First-principles data

Sr7In3O2 [P2/m], Sn substituting for In (next to 2 In and 10 Sr), 1 in 6 by DFT-PBEsol -> substitution energy -0.63 eV